{"compound": "NaInO2", "space_group": "R-3m", "method": "DFT-r2SCAN", "C11 [GPa]": 239, "C12 [GPa]": 80.0, "C13 [GPa]": 46.6, "C33 [GPa]": 154, "C44 [GPa]": 48.2, "C14 [GPa]": -2.9}
{"compound": "La3Si2O8Cl", "space_group": "C2/c", "method": "DFT-r2SCAN", "C11 [GPa]": 147, "C12 [GPa]": 72.7, "C13 [GPa]": 90.1, "C22 [GPa]": 182, "C23 [GPa]": 77.0, "C33 [GPa]": 186}
{"compound": "BaSrLaBiO6", "space_group": "Pc", "method": "DFT-r2SCAN", "C44 [GPa]": 48.7, "C55 [GPa]": 37.4, "C66 [GPa]": 50.5, "C15 [GPa]": -7.9, "C25 [GPa]": 11.7, "C35 [GPa]": -13.6}
{"compound": "La3Mg2Pd2Si4", "space_group": "Immm, orthorhombic", "method": "DFT-r2SCAN", "C44 [GPa]": 45.3, "C55 [GPa]": 42.1, "C66 [GPa]": 43.8}
{"compound": "TbPO4", "space_group": "P21/c", "method": "DFT-r2SCAN", "C46 [GPa]": -13.6}
{"compound": "Na6Zn(SO4)4·2H2O", "space_group": "P-1, triclinic", "method": "DFT-r2SCAN", "C45 [GPa]": 3.8, "C46 [GPa]": 4.7, "C56 [GPa]": 3.0}
{"compound": "ZrNiIn2", "space_group": "Cmcm", "method": "DFT-r2SCAN", "C11 [GPa]": 162, "C12 [GPa]": 61.3, "C13 [GPa]": 128, "C22 [GPa]": 197, "C23 [GPa]": 84.4, "C33 [GPa]": 153}
{"compound": "Pt4Ge3Si", "space_group": "Pm, monoclinic", "method": "DFT-r2SCAN", "C11 [GPa]": 242, "C12 [GPa]": 134, "C13 [GPa]": 122, "C22 [GPa]": 222, "C23 [GPa]": 128, "C33 [GPa]": 241}
{"compound": "TaSe4", "space_group": "P4/mcc, tetragonal", "method": "DFT-r2SCAN", "C11 [GPa]": 123, "C12 [GPa]": 29.0, "C13 [GPa]": 12.3, "C33 [GPa]": 144, "C44 [GPa]": 29.2, "C66 [GPa]": 33.3}
{"compound": "bismuth tetroxide", "space_group": "I4_1/amd, tetragonal", "method": "DFT-r2SCAN", "C11 [GPa]": 200, "C12 [GPa]": 58.4, "C13 [GPa]": 91.5, "C33 [GPa]": 154, "C44 [GPa]": 5.0, "C66 [GPa]": 17.1}
{"compound": "Ba2LaMoO6", "space_group": "C2/m, monoclinic", "method": "r²SCAN+U", "C46 [GPa]": -3.8}
{"compound": "Na3B5O9·H2O", "space_group": "Pca21", "method": "DFT-r2SCAN", "C11 [GPa]": 161, "C12 [GPa]": 39.1, "C13 [GPa]": 29.6, "C22 [GPa]": 108, "C23 [GPa]": 69.6, "C33 [GPa]": 108}
{"compound": "V32N3", "space_group": "P2/m, monoclinic", "method": "DFT-r2SCAN", "C46 [GPa]": 0.2}
{"compound": "ZrSi2", "space_group": "Cmcm", "method": "DFT-r2SCAN", "C44 [GPa]": 109, "C55 [GPa]": 125, "C66 [GPa]": 114}
{"compound": "NiFeSe4", "space_group": "P2_1/c, monoclinic", "method": "DFT-r2SCAN", "C46 [GPa]": 0.6}
{"compound": "Ba3YTi2O9", "space_group": "P-3m1, trigonal", "method": "DFT-r2SCAN", "C11 [GPa]": 244, "C12 [GPa]": 90.0, "C13 [GPa]": 82.2, "C33 [GPa]": 219, "C44 [GPa]": 70.9, "C14 [GPa]": -2.0}